| formula | space group | system | functional | maximum displacement of a host atom from its unrelaxed position [angstrom] |
|---|---|---|---|---|
| Ir2Ca2GeSi | P4mm, no. 99 | neutral H_i center, 24-atom supercell | r²SCAN | 0.115 |
| Si3CSn2 | Cm | neutral C vacancy, 36-atom cell | r²SCAN | 0.899 |
| Ag3Rb2FrSb2 | R-3m, no. 166 | neutral Ar_i center, 32-atom supercell | r²SCAN | 1.178 |
| RhLa8Ge5 | I-4, no. 82 | neutral N_i center, 28-atom supercell | r²SCAN | 1.198 |
| As | P-3m1, no. 164 | neutral N_i center, 36-atom supercell | r²SCAN+D3(BJ) | 0.892 |
| Au3BaSi | C2/m, no. 12 | neutral V_Au center (8-fold site), 30-atom supercell | r²SCAN | 0.288 |
| AlCo4Mn3 | I4/mmm, no. 139 | neutral Mn_Co center, 32-atom supercell | r²SCAN | 0.080 |
| Ga6NP2As3 | C2 | neutral As interstitial, 36-atom cell | GGA-PBEsol | 0.950 |
| Na3POS3 | Cmc2_1, no. 36 | neutral O_i center, 32-atom supercell | HSE | 0.773 |
| RbK3Cd2Sn2 | Pm | neutral Cu interstitial, 32-atom cell | r²SCAN | 0.317 |
| Ru2GeSn | P4/mmm, no. 123 | neutral V_Sn center, 32-atom supercell | r²SCAN | 0.168 |
| SnPtPd | P31m, no. 157 | neutral C_i center, 27-atom supercell | r²SCAN | 0.206 |
| BaIrNiAs2 | I-4m2 | neutral Ni interstitial, 25-atom cell | r²SCAN | 1.245 |
| MgTe | R-3m, no. 166 | neutral F_i center, 28-atom supercell | r²SCAN+D3(BJ) | 0.643 |
| V2Sc2Ge2N | I4/mmm, no. 139 | neutral v_Sc center, 35-atom supercell | r²SCAN | 0.088 |
| Nb2Hf2C3 | P-1, no. 2 | neutral Nb_i center, 35-atom supercell | r²SCAN | 0.442 |
| Cs4O5At | I4, no. 79 | neutral O_i center, 30-atom supercell | r²SCAN | 0.388 |
| VMnCsCl6 | P312, no. 149 | neutral Cs_i center, 27-atom supercell | r²SCAN | 0.435 |
| TeSe2 | C2, no. 5 | neutral Li_i center, 24-atom supercell | r²SCAN+D3(BJ) | 0.604 |
| RhCuSiS4 | Imma, no. 74 | neutral Si_i center, 56-atom supercell | r²SCAN | 1.657 |
| Pt8Cu | I4/mmm | neutral H interstitial, 27-atom cell | r²SCAN | 0.081 |
| Nb3TaC2N2 | P-6m2, no. 187 | neutral O_i center, 32-atom supercell | r²SCAN | 0.247 |
| Na2RbH3 | Immm, no. 71 | neutral Li_i center, 30-atom supercell | r²SCAN | 0.720 |
| InMg8 | I4/mmm, no. 139 | neutral N_i center, 27-atom supercell | r²SCAN | 0.091 |
| Y3Si2 | P4/mbm, no. 127 | neutral He_i center, 30-atom supercell | r²SCAN | 0.141 |
| Y2FrF7 | Cmmm, no. 65 | neutral Fr_i center, 30-atom supercell | GGA-PBEsol | 0.984 |
| Fr2ZnTe2 | C2/c | neutral H interstitial, 30-atom cell | HSE | 0.021 |
| Cu2Co3Y | P6/mmm, no. 191 | neutral B_i center, 36-atom supercell | r²SCAN | 0.323 |
| Hg4S2SeTe | Pmm2, no. 25 | neutral S_i center, 32-atom supercell | r²SCAN | 1.222 |
| Pd5YTe | P4/mmm, no. 123 | neutral Y_i center, 28-atom supercell | r²SCAN | 0.127 |
| Zn2SSe | Pmc21 | neutral Cu interstitial, 32-atom cell | r²SCAN | 0.219 |
| Hg4S3Se | P3m1, no. 156 | neutral Hg_i center, 48-atom supercell | GGA-PBEsol | 0.246 |